First-principles data

Formula	Space group	Case	Method	Remark	Result
tetragonal Co₁₄Al	P4₂/mnm, no. 136	Oᵢ	r2SCAN	with a doubt in its output	interstitial oxygen binding energy 0.50 eV
In2Te	P-3m1	interstitial O	r2SCAN+rVV10	-	interstitial oxygen binding energy 2.15 eV; relaxation volume of one O interstitial 9.7 Å3; M_tot(host cell + one O atom) − M_tot(host cell) 0.00 Bohr magnetons
monoclinic Pt₂Ge₅	C2/c, no. 15	Oᵢ	r2SCAN	with the framework broken	interstitial oxygen binding energy 1.23 eV
orthorhombic Sc₂SnSb	Cmcm, no. 63	Oᵢ	r2SCAN	-	interstitial oxygen binding energy 3.30 eV; relaxation volume of one O interstitial 11.3 Å3; M_tot(host cell + one O atom) − M_tot(host cell) 0.00 Bohr magnetons